Ca₂Ge₂Sn (P4/mbm, tetragonal); DFT-r2SCAN; volume-specific absorption cross-section σ_abs/V of a small sphere in H₂O (400–700 nm) 15 μm²/μm³; volume-specific absorption cross-section σ_abs/V of a small sphere in H₂O (700–1350 nm) 8.2 μm²/μm³
Pd₃Zr₂ (Cmcm, orthorhombic); DFT-r2SCAN; volume-specific absorption cross-section σ_abs/V of a small sphere in H₂O (400–700 nm) 13 μm²/μm³; volume-specific absorption cross-section σ_abs/V of a small sphere in H₂O (700–1350 nm) 8.0 μm²/μm³
Al₂IrZr₆ (P6̄2m, hexagonal); DFT-r2SCAN; volume-specific absorption cross-section σ_abs/V of a small sphere in H₂O (400–700 nm) 14 μm²/μm³; volume-specific absorption cross-section σ_abs/V of a small sphere in H₂O (700–1350 nm) 5.4 μm²/μm³
Ca₆In₂NO (Fm3̄m, cubic); DFT-r2SCAN; volume-specific absorption cross-section σ_abs/V of a small sphere in H₂O (400–700 nm) 11 μm²/μm³; volume-specific absorption cross-section σ_abs/V of a small sphere in H₂O (700–1350 nm) 24 μm²/μm³